Computed values

Formula; Symmetry; System; Theory; Result
3C-SiC; F-43m; Pd on Si's site, charge +2; r²SCAN; on-site force constant of Pd (in any direction) 16.3 eV/Å²
bixbyite In2O3; Ia-3, cubic; Pd_In, In(S6) site, q = +1; r²SCAN; "on-site force constant of Pd (softest direction) 28.9 eV/Å²; on-site force constant of Pd (intermediate direction) 35.3 eV/Å²; on-site force constant of Pd (stiffest direction) 35.3 eV/Å²"
wurtzite AlN; P63mc; Pd on Al's site, neutral, 3 unpaired electrons; r²SCAN; "on-site force constant of Pd (softest direction) 11.3 eV/Å²; on-site force constant of Pd (intermediate direction) 12.3 eV/Å²; on-site force constant of Pd (stiffest direction) 12.3 eV/Å²"